formula & space group & system & measured & theory & remark & surface energy [J/m2] \\
\hline
Cd$_3$HgSeTe$_3$ (11$\bar{2}$0) & R3m, rhombohedral & 6.8 Å thin film & - & GGA-PBE & doubtful: it includes the strain energy of another functional's geometry & 0.26 \\
TaNb2C3 & Immm & (001) surface, 19.0 Å film & - & SevenNet-0 (machine-learned potential) & - & 2.75 \\
perovskite MgGeO$_3$ (001) & Pnma, orthorhombic & 5.0 Å thin film & - & LAK & doubtful: it includes the strain energy of another functional's geometry & 1.41 \\
GaAlNP (11$\bar{2}$0) & R3m, rhombohedral & 7.0 Å thin film & - & PET-MAD-S 1.6 (machine-learned potential) & - & 0.59 \\
TiTaGe$_2$Si$_2$ (100) & C2, monoclinic & 6.4 Å thin film & - & r²SCAN & - & 1.81 \\
PdAu (11$\bar{2}$0) & R$\bar{3}$m, rhombohedral & 7.2 Å thin film & - & EAM (force field) & - & 1.43 \\
In$_5$AsSb$_4$ (100) & I$\bar{4}$m2, tetragonal & 4.7 Å thin film & - & r²SCAN & doubtful: it includes the strain energy of another functional's geometry & 0.38 \\
In$_5$As$_2$Sb$_3$ (100) & I$\bar{4}$m2, tetragonal & 6.9 Å thin film & - & LAK & doubtful: it includes the strain energy of another functional's geometry & 0.50 \\
ScInN$_2$ (10$\bar{1}$0) & R$\bar{3}$m, rhombohedral & 4.7 Å thin film & - & GGA-PBE & doubtful: it includes the strain energy of another functional's geometry & 2.33 \\
Al$_2$NP (11$\bar{2}$0) & P3m1, trigonal & 7.0 Å thin film & - & PBEsol+D3 & doubtful: it includes the strain energy of another functional's geometry & 0.74 \\
Mg3Zn2HgO6 & C2 & (100) surface, 4.9 Å film & - & PET-OMAD-S+D3(BJ) (machine-learned potential) & - & 1.49 \\
hcp Pd & P63/mmc & (10-10) surface, 9.4 Å film & Pd (fcc, Fm-3m): mean surface energy 2.1 J/m² & GGA-PBEsol & - & 1.67 \\
marcasite-type FeP2 & Pnnm & (010) surface, 8.5 Å film & - & r2SCAN+rVV10 & doubtful: it includes the strain energy of another functional's geometry & 2.12 \\
MgZnTe$_2$ (11$\bar{2}$0) & P3m1, trigonal & 6.6 Å thin film & - & GGA-PBEsol & - & 0.32 \\
rock-salt TiN (001) & - & 8.5 Å thin film & - & LDA (VWN) & doubtful: it includes the strain energy of another functional's geometry & 1.81 \\
L12 AlFe$_3$ (111) & Pm$\bar{3}$m, cubic & 10.4 Å thin film & - & MACE-MPA-0 (machine-learned potential) & - & 1.95 \\